Computed values

Crystal, Symmetry, Method, Remark, Result
TaNbO3Cl4, "P1, triclinic", r²SCAN+D4, -, min. optical phonon freq. 44 cm^-1; highest phonon frequency at Γ with the non-analytical term correction 939 cm^-1; total bandwidth of hyperbolic dispersion 673 cm^-1; lowest IR-active phonon frequency 44 cm^-1
LuTeI, "Pmmn, orthorhombic", r²SCAN+rVV10, -, V/N 36 Å³/atom
NaYO2, P63/mmc, HSE, -, calculated energy gap 5.5 eV
monoclinic TaTe2, "C2/m, monoclinic", r²SCAN, -, formation energy -0.4 eV/atom
Rb2TaNbO6, Ima2, HSE, -, calculated energy gap 4.7 eV
PbBeGeO4, "Cc, monoclinic", GGA-PBEsol, -, V/N 13 Å³/atom
SrHf3S6 (strontium hafnium sulfide), "C2/m, monoclinic", r²SCAN, -, lowest plasma energy Ep over electric-field directions 1.03 eV; flat-surface solar absorptance 63 %; plasmonic figure of merit −ε′/ε″ at 633 nm 0.00; R at 633 nm 9 %; visible light transmittance of a film 10 nm thick 92 %; difference in reflectivity between polarization directions at a wavelength of 633 nm 15 points
HgHfS3 (mercury hafnium sulfide), "C2/m, monoclinic", r²SCAN+rVV10, -, calculated energy gap 1.3 eV
MgInCl3 (magnesium indium chloride), "R3m, rhombohedral", r²SCAN+rVV10, -, total magnetic moment per atom 0.0 μB per atom
RaBaBi intermetallic, "I4/mmm, tetragonal", r²SCAN, -, ω_log (r2SCAN) 4.3 meV; electron–phonon coupling constant times mean square phonon energy 9 meV²
hexagonal KLaF4, "P-6, hexagonal", HSE, -, "calculated smallest direct band-gap energy Eg,dir 9.29 eV"
NaCdVO4 (sodium cadmium vanadium oxide), "Cmcm, orthorhombic", r²SCAN, -, volumetric mass density 4.44 g/cm³; energy relative to the most stable decomposition products -35 meV/atom; cohesive energy Ec 4.80 eV/atom
Nb2WHTe6, "Cm, monoclinic", r²SCAN, -, volumetric mass density 7.41 g/cm³; energy relative to the most stable decomposition products 9 meV/atom; cohesive energy Ec 4.08 eV/atom
Be(N3)Cl, "Pnma, orthorhombic", r²SCAN+rVV10, -, formation energy -0.4 eV/atom
NaLi3(BF4)4, "P2/m, monoclinic", r²SCAN, without LO-TO splitting, top zone-centre optical mode 1170 cm^-1
CaMgNiAl3 intermetallic, "Cmcm, orthorhombic", r²SCAN, -, total magnetic moment per atom 0.0 μB per atom